{"compound": "La12AsPS10", "space_group": "No. 12", "method": "PET-OMat-S (machine-learned potential)", "transverse sound velocity v_t of the polycrystalline aggregate [km/s]": 2.507, "elastic-constant Debye temperature T_D [K]": 281.6}